Computed values

Task: estimate the rev-vdW-DF2 result for an ordered monolayer of the sulfonic acid C6H6O3S (R-SO3H → RSO3* + ½ H2, R = phenyl) on pristine RuAl(110) (3.19 molecules per nm², 2 per cell) (remark: this kind of calculation missed its lab check; r2SCAN+rVV10's magnetism here may be an artefact; such tilts were far too large; a ring has leant over, and binds through its carbons).
Answer: mean chain tilt from the substrate normal 47.5 degrees

Q: What does DFT-HSE06 give for Fe replacing Mg in rock-salt magnesium oxide (charge +2, spin 2, about D4h symmetry, nucleus: O with 1 Fe at 2.09 Å and 5 Mg at 2.11 to 2.16 Å, 2.09 Å from the atom with the most spin, mean of 2 alike)?
A: The ¹⁷O A-tensor eigenvalue of smallest magnitude is -9.50 MHz, the ¹⁷O A-tensor eigenvalue of intermediate magnitude is -9.50 MHz, the principal component of A(¹⁷O) with the largest absolute value is -23.3 MHz and the A_iso^core(¹⁷O) is 4.82 MHz.